Computed values

| compound | system | functional | remark | result |
|---|---|---|---|---|
| gaseous SnH3(NHMe) | name: trihydrido(methylamido)tin | G0W0@ωB97X-D3(BJ)//ωB97X-D3(BJ) | not checked against measurements | BE of occupied level 8 (levels counted from the highest, degeneracies grouped) 17.3 eV; BE of occupied level 9 (levels counted from the highest, degeneracies grouped) 21.6 eV; BE of occupied level 10 (levels counted from the highest, degeneracies grouped) 26.8 eV |
| gaseous InBr3(NHMe2) | name: tribromo(dimethylamine)indium | G0W0@ωB97X-D3(BJ)//ωB97X-D3(BJ) | not checked against measurements | BE of occupied level 8 (levels counted from the highest, degeneracies grouped) 14.8 eV; BE of occupied level 9 (levels counted from the highest, degeneracies grouped) 15.4 eV; BE of occupied level 10 (levels counted from the highest, degeneracies grouped) 16.7 eV; BE of occupied level 11 (levels counted from the highest, degeneracies grouped) 17.4 eV; BE of occupied level 12 (levels counted from the highest, degeneracies grouped) 18.5 eV; BE of occupied level 13 (levels counted from the highest, degeneracies grouped) 22.6 eV |
| gaseous GaF2(OH) | name: difluoro(hydroxo)gallium | G0W0@ωB97X-D3(BJ)//ωB97X-D3(BJ) | not checked against measurements | BE of occupied level 8 (levels counted from the highest, degeneracies grouped) 28.4 eV; BE of occupied level 9 (levels counted from the highest, degeneracies grouped) 28.7 eV; BE of occupied level 10 (levels counted from the highest, degeneracies grouped) 32.0 eV; BE of occupied level 11 (levels counted from the highest, degeneracies grouped) 36.3 eV |
| gaseous AlF3(thf) | name: trifluoro(tetrahydrofuran)aluminium | G0W0@ωB97X-D3(BJ)//ωB97X-D3(BJ) | not checked against measurements | BE of occupied level 8 (levels counted from the highest, degeneracies grouped) 15.2 eV; BE of occupied level 9 (levels counted from the highest, degeneracies grouped) 15.3 eV; BE of occupied level 10 (levels counted from the highest, degeneracies grouped) 15.9 eV; BE of occupied level 11 (levels counted from the highest, degeneracies grouped) 16.4 eV; BE of occupied level 12 (levels counted from the highest, degeneracies grouped) 16.5 eV; BE of occupied level 13 (levels counted from the highest, degeneracies grouped) 16.7 eV |
| gaseous TeMe(vinyl) | name: methyl(vinyl)tellurium | G0W0@ωB97X-D3(BJ)//ωB97X-D3(BJ) | not checked against measurements | BE of occupied level 8 (levels counted from the highest, degeneracies grouped) 15.7 eV; BE of occupied level 9 (levels counted from the highest, degeneracies grouped) 17.9 eV; BE of occupied level 10 (levels counted from the highest, degeneracies grouped) 19.9 eV; BE of occupied level 11 (levels counted from the highest, degeneracies grouped) 23.0 eV; BE of occupied level 12 (levels counted from the highest, degeneracies grouped) 24.4 eV |
| gaseous Ga(vinyl)3 | name: trivinylgallium | G0W0@ωB97X-D3(BJ)//ωB97X-D3(BJ) | not checked against measurements | BE of occupied level 8 (levels counted from the highest, degeneracies grouped) 15.9 eV; BE of occupied level 9 (levels counted from the highest, degeneracies grouped) 18.7 eV; BE of occupied level 10 (levels counted from the highest, degeneracies grouped) 18.8 eV; BE of occupied level 11 (levels counted from the highest, degeneracies grouped) 23.9 eV; BE of occupied level 12 (levels counted from the highest, degeneracies grouped) 25.4 eV; BE of occupied level 13 (levels counted from the highest, degeneracies grouped) 25.5 eV |
| gaseous Al(C5Me5)Me2 | name: dimethyl(pentamethylcyclopentadienyl)aluminium | G0W0@ωB97X-D3(BJ)//ωB97X-D3(BJ) | not checked against measurements | BE of occupied level 8 (levels counted from the highest, degeneracies grouped) 12.8 eV; BE of occupied level 9 (levels counted from the highest, degeneracies grouped) 13.2 eV; BE of occupied level 10 (levels counted from the highest, degeneracies grouped) 13.4 eV; BE of occupied level 11 (levels counted from the highest, degeneracies grouped) 14.0 eV; BE of occupied level 12 (levels counted from the highest, degeneracies grouped) 14.7 eV; BE of occupied level 13 (levels counted from the highest, degeneracies grouped) 14.7 eV |
| gaseous InMe2(hfac) | name: (hexafluoroacetylacetonato)dimethylindium | G0W0@ωB97X-D3(BJ)//ωB97X-D3(BJ) | not checked against measurements | BE of occupied level 8 (levels counted from the highest, degeneracies grouped) 14.9 eV; BE of occupied level 9 (levels counted from the highest, degeneracies grouped) 15.2 eV; BE of occupied level 10 (levels counted from the highest, degeneracies grouped) 15.5 eV; BE of occupied level 11 (levels counted from the highest, degeneracies grouped) 16.0 eV; BE of occupied level 12 (levels counted from the highest, degeneracies grouped) 16.0 eV; BE of occupied level 13 (levels counted from the highest, degeneracies grouped) 16.8 eV |